Computed values

With r²SCAN+rVV10, averaged at 300 K, we obtain for α-Mo₂O₈Zr a mean hole mass of 7.18 mₑ.
Calculations on O₈PbSn₃ (P3₂21, #154) with r²SCAN, averaged at 300 K, over all directions yield a mean hole mass of 4.74 mₑ.
Calculations on InPrSr₂Te₅ (Cmc2₁, #36) with r²SCAN+rVV10, without spin-orbit coupling, averaged at 300 K yield a mean hole mass of 1.10 mₑ.
Calculations on O₅RaSi₂ (C2/c, #15) with r²SCAN, averaged at 300 K, over all directions yield a mean hole mass of 12.38 mₑ.
With r²SCAN, averaged at 300 K, over all directions, we obtain for MgO₆Sb₂ (P3̄1m, #162) a mean hole mass of 3.81 mₑ.
Calculations on Cu₃S₂Se₂V (Cmm2, #35) with r²SCAN, without spin-orbit coupling, averaged at 300 K, over all directions yield a mean hole mass of 0.83 mₑ.
With r²SCAN, averaged at 300 K, over all directions, we obtain for Lu₂Te₃ (Fddd, #70) a mean hole mass of 0.47 mₑ.
Calculations on ilmenite CdSnO3 (R-3) with r²SCAN, averaged at 300 K, over all directions yield a mean hole mass of 3.81 mₑ.
With r²SCAN, averaged at 300 K, over all directions, we obtain for BaGe₂O₅ (C2/c, #15) a mean hole mass of 5.77 mₑ.
Calculations on Ba₂InPrSe₅ (Cmc2₁, #36) with r²SCAN+rVV10, without spin-orbit coupling, averaged at 300 K yield a mean hole mass of 0.89 mₑ.
With r²SCAN, averaged at 300 K, over all directions, we obtain for InAlO3 (P63/mmc) a mean hole mass of 2.01 mₑ.
With r²SCAN, averaged at 300 K, over all directions, we obtain for laurionite-type BaHIO a mean hole mass of 1.92 mₑ.
Calculations on Cs₂I₄Pt (P4/mmm, #123) with r²SCAN+rVV10, averaged at 300 K yield a mean hole mass of 4.57 mₑ.
Calculations on bixbyite In2O3 (Ia-3) with r²SCAN, averaged at 300 K, over all directions yield a mean hole mass of 5.52 mₑ.
With r²SCAN, without spin-orbit coupling, averaged at 300 K, over all directions, we obtain for GeO₈Zr₃ (I4̄2m, #121) a mean hole mass of 2.64 mₑ.
Calculations on BCa₃N₃ (P4/mmm, #123) with r²SCAN+rVV10, averaged at 300 K yield a mean hole mass of 0.81 mₑ.
With r²SCAN+rVV10, averaged at 300 K, we obtain for Cs2NaSbBr6 (Fm-3m) a mean hole mass of 1.92 mₑ.
Calculations on K₂SnTe₂ (Cmc2₁, #36) with r²SCAN+rVV10, averaged at 300 K yield a mean hole mass of 1.37 mₑ.
Calculations on CsHgI3 (Pmma) with r²SCAN+rVV10, averaged at 300 K yield a mean hole mass of 3.27 mₑ.
With r²SCAN, averaged at 300 K, over all directions, we obtain for Ga2Se5 (C2/c) a mean hole mass of 1.06 mₑ.
Calculations on F₆K₂Ti (P3̄m1, #164) with r²SCAN+U+rVV10, without spin-orbit coupling, averaged at 300 K, over all directions yield a mean hole mass of 9.74 mₑ.
With r²SCAN, averaged at 300 K, over all directions, we obtain for SrGe2O5 (C2/c) a mean hole mass of 8.09 mₑ.
Calculations on F₆InSc (R3̄, #148) with r²SCAN+rVV10, averaged at 300 K yield a mean hole mass of 9.88 mₑ.
With r²SCAN, without spin-orbit coupling, averaged at 300 K, over all directions, we obtain for Ag2ZnSiO4 (Pc) a mean hole mass of 4.82 mₑ.
Calculations on CaO₄Sc₂ (Pnma, #62) with r²SCAN+rVV10, averaged at 300 K yield a mean hole mass of 2.20 mₑ.
Calculations on PbSc₂Te₄ (Pnma, #62) with r²SCAN+rVV10, averaged at 300 K yield a mean hole mass of 0.54 mₑ.
Calculations on As₁₄O₂₄W (P1, #1) with a calculation of effective masses (r²SCAN on HSE06's structure, without spin-orbit coupling) (remark: or more) yield a mean hole mass of 50.00 mₑ, a hole mass in the lightest direction of 50.00 mₑ and a hole mass in the heaviest direction of 50 mₑ.
Calculations on BiO₃Rh (Pnma, #62) with r²SCAN, averaged at 300 K, over all directions yield a mean hole mass of 1.78 mₑ.
Calculations on Sr2OI2 (Ibam) with r²SCAN+rVV10, averaged at 300 K yield a mean hole mass of 1.41 mₑ.
With r²SCAN+rVV10, without spin-orbit coupling, averaged at 300 K, over all directions, we obtain for BaPb₃Te₄ (R3̄m, #166) a mean hole mass of 0.47 mₑ.
Calculations on CaFe2O4-type O₄SrY₂ with r²SCAN+rVV10, averaged at 300 K yield a mean hole mass of 3.07 mₑ.
With r²SCAN, averaged at 300 K, over all directions, we obtain for RuAs12O20 (I23) a mean hole mass of 3.50 mₑ.